First-principles data

Compound	Space group	Method	Remark	Magnetization M [μB per atom]
orthorhombic Na2CdCl4	Pbam, orthorhombic	DFT (r2SCAN)	-	0.0
tetragonal LiBeAs	P4/nmm, tetragonal	r²SCAN+rVV10	-	0.0
Zr5Ga3Ge	P63/mcm	DFT (PBEsol)	-	0.0
monoclinic Rb4PdC16Cl6	Cm, monoclinic	DFT (r2SCAN)	-	0.0
tetragonal Th2GeP2	P4/nmm, tetragonal	DFT (r2SCAN)	-	0.0
monoclinic VWNi2B2	P21/m, monoclinic	DFT (PBE)	-	0.0
Cs2Zn3Si2Se8	C2	r²SCAN+rVV10	-	0.0
triclinic CsKSbCl6	P-1, triclinic	HSEsol	-	0.0
Sr3Zn2Ga4	P-3m1	DFT (r2SCAN)	-	0.0
ThGeI6	P-31c	r²SCAN+rVV10	-	0.0
Co3InSnS2	R-3m	DFT (PBE)	-	0.0
tetragonal RaMn2Bi2	I4/mmm, tetragonal	DFT (r2SCAN)	-	0.0
Mg3Fe2H14	Pm	DFT (r2SCAN)	-	0.0
hexagonal ZrPtAl	P-62m, hexagonal	DFT (r2SCAN)	-	0.0
tetragonal Ti4Nb13	I4/m, tetragonal	DFT (PBEsol)	-	0.0
orthorhombic barium monoferrite (BaFe2O4)	Ama2, orthorhombic	PBE+U	-	0.0
rhombohedral La4Eu3Rh4Te5	R-3m, rhombohedral	DFT (PBE)	-	1.3
monoclinic GdMg5Ag4	C2/m, monoclinic	DFT (r2SCAN)	the magnetic order is undecided	0.0
Y6PtAs2	P-62m	DFT (r2SCAN)	-	0.5
rhombohedral Ba3(BO3)P	R3m, rhombohedral	r²SCAN+rVV10	-	0.0
monoclinic MnSbSe2I	C2/m, monoclinic	DFT (PBE)	-	0.0
hexagonal PbHfF6	P-6, hexagonal	r²SCAN+rVV10	-	0.0
orthorhombic K2NaInP2	Ibam, orthorhombic	r²SCAN+rVV10	-	0.0
cubic Ru2BeSi	Fm-3m, cubic	DFT (PBE)	-	0.0
rhombohedral MnScO3	R3, rhombohedral	DFT (r2SCAN)	-	0.8
hexagonal Ti2Nb3Rh3C	P63/mcm, hexagonal	DFT (r2SCAN)	-	0.0
monoclinic TlLaF6	C2, monoclinic	DFT (PBEsol)	-	0.0
tetragonal Na2TiN2	P42/mcm, tetragonal	HSEsol	-	0.0
Yb7Au3	P63mc	DFT (PBE)	-	0.0
hexagonal CsScCl3	P63/mmc, hexagonal	r²SCAN+rVV10	the magnetic order is undecided	0.0
YbAsO4	I41/a	DFT (r2SCAN)	-	0.0
tetragonal NiMnN	P4/mmm, tetragonal	r²SCAN+rVV10	-	0.0